Computed values

compound	case	functional	remark	result
an isolated pair of neutral Si and Co atoms	lowest electronic state found, spin-unrestricted	scalar-relativistic CCSD(T)	unlike r2SCAN's	number of excess majority-spin electrons at a distance of 0.45 Å 1
isolated system of one neutral lithium atom and one neutral magnesium atom	lowest electronic state found, spin-unrestricted	scalar-relativistic Hartree-Fock	unlike r2SCAN's	number of excess majority-spin electrons at a distance of 0.4 Å 3
an isolated pair of neutral Mg and Cu atoms	lowest electronic state found, spin-unrestricted	scalar-relativistic r2SCAN	-	number of excess majority-spin electrons at a distance of 2 Å 1; number of excess majority-spin electrons at a distance of 2.2 Å 1
isolated system of one neutral aluminum atom and one neutral antimony atom	lowest electronic state found, spin-unrestricted	scalar-relativistic MP2	unlike r2SCAN's	number of excess majority-spin electrons at a distance of 2.2 Å 0.00
an isolated pair of neutral Tc and Au atoms	lowest electronic state found, spin-unrestricted	scalar-relativistic PBE0	unlike r2SCAN's	number of excess majority-spin electrons at a distance of 1.5 Å 2
isolated system of one neutral helium atom and one neutral titanium atom	lowest electronic state found, spin-unrestricted	scalar-relativistic ωB97M-V	unlike r2SCAN's	number of excess majority-spin electrons at a distance of 0.25 Å 2; number of excess majority-spin electrons at a distance of 0.3 Å 2; number of excess majority-spin electrons at a distance of 0.35 Å 2; number of excess majority-spin electrons at a distance of 1.1 Å 2; number of excess majority-spin electrons at a distance of 1.2 Å 2; number of excess majority-spin electrons at a distance of 1.3 Å 2
isolated system of one neutral argon atom and one neutral chromium atom	lowest electronic state found, spin-unrestricted	scalar-relativistic CCSD(T)	unlike r2SCAN's	number of excess majority-spin electrons at a distance of 0.7 Å 0.00; number of excess majority-spin electrons at a distance of 1.8 Å 4
isolated system of one neutral neon atom and one neutral tungsten atom	lowest electronic state found, spin-unrestricted	scalar-relativistic LDA	unlike r2SCAN's	number of excess majority-spin electrons at a distance of 2 Å 4
isolated system of one neutral nickel atom and one neutral ruthenium atom	lowest electronic state found, spin-unrestricted	scalar-relativistic MP2	less sure, as one determinant describes the pair poorly; unlike r2SCAN's	number of excess majority-spin electrons at a distance of 2 Å 2
isolated system of one neutral sodium atom and one neutral selenium atom	lowest electronic state found, spin-unrestricted	scalar-relativistic r2SCAN	-	number of excess majority-spin electrons at a distance of 1.8 Å 1; number of excess majority-spin electrons at a distance of 2 Å 1; number of excess majority-spin electrons at a distance of 2.2 Å 1
isolated system of one neutral iron atom and one neutral mercury atom	lowest electronic state found, spin-unrestricted	scalar-relativistic r2SCAN	-	number of excess majority-spin electrons at a distance of 1.8 Å 4; number of excess majority-spin electrons at a distance of 2 Å 4; number of excess majority-spin electrons at a distance of 2.2 Å 4; number of excess majority-spin electrons at a distance of 2.4 Å 4; number of excess majority-spin electrons at a distance of 2.6 Å 4
an isolated pair of neutral In and Lu atoms	lowest electronic state found, spin-unrestricted	scalar-relativistic MP2	unlike r2SCAN's	number of excess majority-spin electrons at a distance of 1.4 Å 2
isolated system of one neutral lutetium atom and one neutral tungsten atom	lowest electronic state found, spin-unrestricted	scalar-relativistic ωB97M-V	unlike r2SCAN's	number of excess majority-spin electrons at a distance of 2.2 Å 5
isolated system of one neutral oxygen atom and one neutral tungsten atom	lowest electronic state found, spin-unrestricted	scalar-relativistic ωB97M-V	unlike r2SCAN's	number of excess majority-spin electrons at a distance of 1 Å 2; number of excess majority-spin electrons at a distance of 1.1 Å 2; number of excess majority-spin electrons at a distance of 1.2 Å 2; number of excess majority-spin electrons at a distance of 1.3 Å 2; number of excess majority-spin electrons at a distance of 1.4 Å 2; number of excess majority-spin electrons at a distance of 1.5 Å 2
an isolated pair of neutral Kr and Hg atoms	lowest electronic state found, spin-unrestricted	scalar-relativistic r2SCAN	-	number of excess majority-spin electrons at a distance of 2.6 Å 0.00; number of excess majority-spin electrons at a distance of 2.8 Å 0.00; number of excess majority-spin electrons at a distance of 3 Å 0.00; number of excess majority-spin electrons at a distance of 3.25 Å 0.00; number of excess majority-spin electrons at a distance of 3.5 Å 0.00
isolated system of one neutral beryllium atom and one neutral sodium atom	lowest electronic state found, spin-unrestricted	scalar-relativistic r2SCAN	-	number of excess majority-spin electrons at a distance of 0.05 Å 3; number of excess majority-spin electrons at a distance of 0.07 Å 1; number of excess majority-spin electrons at a distance of 0.1 Å 1; number of excess majority-spin electrons at a distance of 0.125 Å 3; number of excess majority-spin electrons at a distance of 0.15 Å 3; number of excess majority-spin electrons at a distance of 0.2 Å 3
isolated system of one neutral silicon atom and one neutral rubidium atom	lowest electronic state found, spin-unrestricted	scalar-relativistic Hartree-Fock	unlike r2SCAN's	number of excess majority-spin electrons at a distance of 0.7 Å 5; number of excess majority-spin electrons at a distance of 0.8 Å 5
an isolated pair of neutral F and Nb atoms	lowest electronic state found, spin-unrestricted	scalar-relativistic LDA	unlike r2SCAN's	number of excess majority-spin electrons at a distance of 0.7 Å 0.00; number of excess majority-spin electrons at a distance of 1.1 Å 2; number of excess majority-spin electrons at a distance of 1.2 Å 2; number of excess majority-spin electrons at a distance of 1.5 Å 2; number of excess majority-spin electrons at a distance of 1.6 Å 2
isolated system of one neutral titanium atom and one neutral strontium atom	lowest electronic state found, spin-unrestricted	scalar-relativistic ωB97M-V	unlike r2SCAN's	number of excess majority-spin electrons at a distance of 1.8 Å 0.00
an isolated pair of neutral Zr and Pd atoms	lowest electronic state found, spin-unrestricted	scalar-relativistic ωB97M-V	unlike r2SCAN's	number of excess majority-spin electrons at a distance of 0.45 Å 2; number of excess majority-spin electrons at a distance of 0.5 Å 2
isolated system of one neutral chromium atom and one neutral thallium atom	lowest electronic state found, spin-unrestricted	scalar-relativistic r2SCAN	spin-contaminated, so the true ground state's may differ	number of excess majority-spin electrons at a distance of 1.4 Å 3; number of excess majority-spin electrons at a distance of 1.5 Å 3; number of excess majority-spin electrons at a distance of 1.6 Å 5; number of excess majority-spin electrons at a distance of 1.8 Å 5; number of excess majority-spin electrons at a distance of 2 Å 5; number of excess majority-spin electrons at a distance of 2.2 Å 5
an isolated pair of neutral Br and Re atoms	lowest electronic state found, spin-unrestricted	scalar-relativistic r2SCAN	-	number of excess majority-spin electrons at a distance of 0.8 Å 2; number of excess majority-spin electrons at a distance of 0.9 Å 2; number of excess majority-spin electrons at a distance of 1 Å 2; number of excess majority-spin electrons at a distance of 1.1 Å 0.00; number of excess majority-spin electrons at a distance of 1.2 Å 0.00; number of excess majority-spin electrons at a distance of 1.3 Å 0.00
isolated system of one neutral nickel atom and one neutral tellurium atom	lowest electronic state found, spin-unrestricted	scalar-relativistic CCSD(T)	unlike r2SCAN's	number of excess majority-spin electrons at a distance of 0.3 Å 0.00; number of excess majority-spin electrons at a distance of 1.2 Å 0.00
isolated system of one neutral niobium atom and one neutral iridium atom	lowest electronic state found, spin-unrestricted	scalar-relativistic MP2	less sure, as one determinant describes the pair poorly; unlike r2SCAN's	number of excess majority-spin electrons at a distance of 2 Å 0.00
isolated system of one neutral hydrogen atom and one neutral silicon atom	lowest electronic state found, spin-unrestricted	scalar-relativistic r2SCAN	-	number of excess majority-spin electrons at a distance of 0.05 Å 3; number of excess majority-spin electrons at a distance of 0.07 Å 3; number of excess majority-spin electrons at a distance of 0.1 Å 3; number of excess majority-spin electrons at a distance of 0.125 Å 3; number of excess majority-spin electrons at a distance of 0.15 Å 3; number of excess majority-spin electrons at a distance of 0.2 Å 3
isolated system of one neutral lithium atom and one neutral rhodium atom	lowest electronic state found, spin-unrestricted	scalar-relativistic r2SCAN	-	number of excess majority-spin electrons at a distance of 0.35 Å 0.00; number of excess majority-spin electrons at a distance of 0.4 Å 0.00; number of excess majority-spin electrons at a distance of 0.45 Å 0.00; number of excess majority-spin electrons at a distance of 0.5 Å 0.00; number of excess majority-spin electrons at a distance of 0.6 Å 0.00; number of excess majority-spin electrons at a distance of 0.7 Å 0.00
an isolated pair of neutral Al and Br atoms	lowest electronic state found, spin-unrestricted	scalar-relativistic r2SCAN	-	number of excess majority-spin electrons at a distance of 0.7 Å 0.00; number of excess majority-spin electrons at a distance of 0.8 Å 0.00; number of excess majority-spin electrons at a distance of 0.9 Å 0.00; number of excess majority-spin electrons at a distance of 1 Å 0.00; number of excess majority-spin electrons at a distance of 1.1 Å 0.00; number of excess majority-spin electrons at a distance of 1.2 Å 0.00
isolated system of one neutral helium atom and one neutral osmium atom	lowest electronic state found, spin-unrestricted	scalar-relativistic CCSD(T)	unlike r2SCAN's	number of excess majority-spin electrons at a distance of 0.35 Å 2; number of excess majority-spin electrons at a distance of 0.4 Å 2; number of excess majority-spin electrons at a distance of 0.45 Å 2; number of excess majority-spin electrons at a distance of 0.5 Å 2; number of excess majority-spin electrons at a distance of 0.6 Å 2; number of excess majority-spin electrons at a distance of 0.7 Å 2
isolated system of one neutral tellurium atom and one neutral osmium atom	lowest electronic state found, spin-unrestricted	scalar-relativistic r2SCAN	-	number of excess majority-spin electrons at a distance of 0.4 Å 0.00; number of excess majority-spin electrons at a distance of 0.45 Å 0.00; number of excess majority-spin electrons at a distance of 0.5 Å 2; number of excess majority-spin electrons at a distance of 0.7 Å 2; number of excess majority-spin electrons at a distance of 0.8 Å 2; number of excess majority-spin electrons at a distance of 0.9 Å 2
isolated system of one neutral calcium atom and one neutral chromium atom	lowest electronic state found, spin-unrestricted	scalar-relativistic PBE0	unlike r2SCAN's	number of excess majority-spin electrons at a distance of 1.1 Å 2; number of excess majority-spin electrons at a distance of 1.2 Å 2; number of excess majority-spin electrons at a distance of 1.3 Å 2; number of excess majority-spin electrons at a distance of 1.4 Å 2; number of excess majority-spin electrons at a distance of 1.5 Å 2
isolated system of one neutral scandium atom and one neutral tellurium atom	lowest electronic state found, spin-unrestricted	scalar-relativistic r2SCAN	-	number of excess majority-spin electrons at a distance of 1.3 Å 3; number of excess majority-spin electrons at a distance of 1.5 Å 3; number of excess majority-spin electrons at a distance of 1.6 Å 1; number of excess majority-spin electrons at a distance of 1.8 Å 1; number of excess majority-spin electrons at a distance of 2 Å 1; number of excess majority-spin electrons at a distance of 2.2 Å 1
an isolated pair of neutral I and Ir atoms	lowest electronic state found, spin-unrestricted	scalar-relativistic r2SCAN	-	number of excess majority-spin electrons at a distance of 0.4 Å 2; number of excess majority-spin electrons at a distance of 0.45 Å 0.00; number of excess majority-spin electrons at a distance of 0.5 Å 0.00; number of excess majority-spin electrons at a distance of 0.6 Å 2; number of excess majority-spin electrons at a distance of 0.7 Å 0.00; number of excess majority-spin electrons at a distance of 0.8 Å 0.00